DFT results

CsAuSe3 (C2/c), +2.4% shear strain between [001] and [010] by PBEsol (remark: doubtful) -> static k value 12.1
Al2SiGeP2 (Cm) by PBEsol (remark: doubtful) -> static k value 12.3
Ag1 Cu1 Mg1 Se4 Si1 (I-4, #82) by PBEsol (remark: doubtful) -> static k value 10.6
Ag1 Sc1 Se2 (R3m, #160) by PBEsol -> static k value 19.5
RaB2H6 (R3m) by r2SCAN -> static k value 7.7
GaAl2N3 (Imm2), at 5 GPa by PBEsol -> static k value 8.8
Ba1 Mg3 Se4 (P6<sub>3</sub>/mmc, #194) by PBEsol -> static k value 17.9
La1 Lu1 O7 Si2 (C2, #5) by r2SCAN -> static k value 10.6
As1 P1 Rh2 Zr2 (P-4m2, #115) by r2SCAN -> static k value 21.1
Cs1 Ir1 S2 (R3m, #160) by PBEsol -> static k value 11.8
ilmenite-type MgSnO<sub>3</sub> by r2SCAN -> static k value 9.9; vs experiment: MgSnO3 (phase not stated): static permittivity 33 (ceramic, 293 K, at 1 MHz)
Be1 Se4 Te1 Zn4 (Cm, #8) by PBEsol (remark: doubtful) -> static k value 10.3
As1 Bi1 Lu2 O8 (C2, #5) by r2SCAN -> static k value 17.9
Ca3NF3 (Pm-3m) by PBEsol -> static k value 11.8
F6 Sb1 Tl1 (R-3m, #166), +4.5% shear strain between [1-100] and [11-20] by r2SCAN -> static k value 9.2
cristobalite-type PNO (I2<sub>1</sub>2<sub>1</sub>2<sub>1</sub>, #24), -1.6% uniaxial strain along [100] by r2SCAN -> static k value 6.0